## clean (111) surface of aluminum, O atom (bonded to 3 Al of the surface) of the adsorbed product of the step OMe* → O* + CH3* (earlier: OMe is adsorbed alone), coverage 0.91 per nm²
r2SCAN ΔSCF on r2SCAN+rVV10 geometries results
remark: not checked against measurements; the product may have lower forms
core-level O 1s binding-energy shift (relative to O bonded to H and C in gaseous MeOH, after adding the adsorbate-free surface's work function): -4.08 eV
initial-state part of the O 1s shift (relative to O bonded to H and C in gaseous MeOH, after adding the adsorbate-free surface's work function): 0.31 eV
final-state (screening) part of the O 1s shift (relative to O bonded to H and C in gaseous MeOH, after adding the adsorbate-free surface's work function): -4.39 eV

## monoclinic ZrO2 (space group P21/c), F on O's site next to N on O's site, charge -1, spin 1/2, on the O site with 4 Zr at a mean 2.21 Å and the O site with 3 Zr at a mean 2.09 Å, about C1 symmetry, nucleus: N with 4 Zr at 2.11 to 2.22 Å, part of the defect, 4.58 Å from the atom with the most spin
PBEsol on HSE06 geometries results
isotropic ¹⁴N hyperfine coupling a: 0.10 MHz
axial ¹⁴N hyperfine coupling b (A∥ = a + 2b): 0.10 MHz
quadrupole coupling eQVzz/h of ¹⁴N: 0.45 MHz
net spin on the atom (in its Voronoi cell): 0.002 electrons